Calculated properties

PtCaAs2 (space group No. 10) | r2SCAN | resistivity–mean free path product along the worst axis: 90.0 ×10⁻¹⁶ Ω m²
SnLa8As5 (space group No. 82) | r2SCAN+rVV10 | Sn-site Vzz: 0.25 ×10²¹ V/m² | EFG asymmetry parameter η at the Sn site: 0.00
PaYBa2O6 (space group No. 12) | r2SCAN | G-modulus: 54.7 GPa | Young's modulus: 143 GPa | Poisson ratio: 0.31 | density: 6.85 g/cm³ | bulk modulus of elasticity: 124 GPa | Ranganathan–Ostoja-Starzewski anisotropy index: 0.17
C17H14FeO3 (space group P-1) | r2SCAN+rVV10 | H–C nearest-neighbor distance: 1.08 angstrom | C–O nearest-neighbor distance: 1.15 angstrom | shortest C–C bond length: 1.35 angstrom | Fe–C nearest-neighbor distance: 1.75 angstrom
Pt10Na3Si5 (space group No. 155) | r2SCAN | elastic modulus c11: 158 GPa | elastic modulus c12: 130 GPa | elastic modulus c13: 118 GPa | elastic modulus c33: 313 GPa | elastic modulus c44: 55.6 GPa | elastic modulus c14: -5.4 GPa
C12H18MoN6O3 (space group No. 148) | r2SCAN+rVV10 | elastic modulus c15: 4.1 GPa
ZnRh3Ca2Ge4 (space group No. 115) | r2SCAN | volume-normalised absorption cross-section of a small spherical particle in water over 400–700 nm: 30 μm²/μm³ | volume-normalised absorption cross-section of a small spherical particle in water over 700–1350 nm: 4.2 μm²/μm³
Al4Zn3MgSr2 (space group No. 115) | r2SCAN | unscreened Drude ħω_p: 5.39 eV | smallest principal Drude plasma energy ħω_p: 5.10 eV | position of the lowest plasmon resonance: 12.05 eV | plasmonic figure of merit −ε′/ε″ at 633 nm: 0.17 | solar absorptance of an opaque sample: 38 % | visible transmittance T_vis at a film thickness of 10 nm: 24 %
Sn3ZnPd4Sr2 (space group No. 115) | r2SCAN | intraband plasma frequency: 4.53 eV | rms band velocity at the Fermi level: 5.99 ×10⁵ m/s | ρλ: 15.3 ×10⁻¹⁶ Ω m² | lowest plasma frequency ωp: 3.56 eV | plasma frequency along the direction where it is highest: 4.94 eV | resistivity–mean free path product along the best axis: 12.5 ×10⁻¹⁶ Ω m²
PaFeCsO5 (space group No. 15) | r2SCAN+U | density-of-states mass of conduction electrons: 0.94 m_0 | conduction-band effective DOS at 300 K: 2.3e+19 cm⁻³ | energy of the next same-spin conduction band above the lowest conduction band: 0.47 eV | effective mass of holes: 2.7 m_0 | density of states effective mass of holes: 3.3 m_0 | effective density of states at the valence band edge at 300 K: 1.5e+20 cm⁻³
Tl8Se3Br2 (space group C2/m) | r2SCAN+rVV10 | per-atom electron population of the occupied Tl(6s) states: 1.8 | barycentre of the filled part of the Tl 6s band referenced to the valence band edge Ev: -4.74 eV | per-atom electron population of the occupied Tl(6p) states: 1.1 | per-atom electron population of the occupied Se(4p) states: 4.5 | barycentre of the filled part of the Se 4p band referenced to the valence band edge Ev: -1.77 eV | per-atom electron population of the occupied Br(4p) states: 5.3
NpHI6 (space group No. 12) | r2SCAN+rVV10 | Np-projected spin moment magnitude from a calculation with spin-orbit coupling: 2.57 μB